Calculated properties

We ran HSE on the Y–Ta complex (Y_Hf–Ta_Hf) in ferroelectric orthorhombic HfO2 (charge -1, spin 1/2, about C1 symmetry, nucleus: Hf with 7 O at 2.04 to 2.23 Å, 3.45 Å from the atom with the most spin) (remark: hardly checked against measurements for such a metal; the electron may be partly the host's own; the isotropic part lacks core polarization) and found that its smallest-magnitude principal value of the ¹⁷⁷Hf hyperfine tensor is 14.8 MHz, its principal component of A(¹⁷⁷Hf) with the second-largest magnitude is 15.6 MHz and its ¹⁷⁷Hf HFC principal value A_ii (greatest in magnitude) is 16.0 MHz.